Computed values

Q: What does DFT-PBE give for Sn_V (site 3 of 3) in monoclinic bismuth vanadium nitride (Bi3V3N8) (space group Pm) (1 in 6)?
A: The lattice constant a is 7.969 Å, the b-axis length is 3.411 Å, the cell parameter along the c axis is 9.291 Å, the average bond length at the dopant site (4 nearest neighbors) is 2.081 Å and the ΔV/V (per-atom volumes) is 1.072 %.